Computed values

compound, space group, theory, remark, E_f [eV/atom]
YRu12B6, R-3m, PBEsol, -, -0.23
In3Ga4AlP8, Pm, PET-OMAD-S (machine-learned potential), -, -0.32
GaAlSe3, Cmc21, PET-OMat-S+D3(BJ) (machine-learned potential), -, -0.70
Ag4InBi, F-43m, PBEsol, -, 0.01
SrTeO3, P21/c, r2SCAN, -, -2.16
Al2CuIr2MnZr2, P-4m2, r2SCAN-L, doubtful: it includes the strain energy of another functional's geometry, -0.66
PdPt3Te8, R-3m, r2SCAN+D3(BJ), -, -0.38
SnInSe, R-3m, optB88-vdW, -, -0.27
Fe14AlSi, Cmmm, HSE06, doubtful, -0.09
NiCo4Ti, F-43m, MACE-MPA-0 (machine-learned potential), -, -0.11
Pd4RhSc5, P4/mmm, r2SCAN-L, doubtful: it includes the strain energy of another functional's geometry, -0.88
Cd2Sn2PbTe5, I4mm, PBEsol, -, -0.28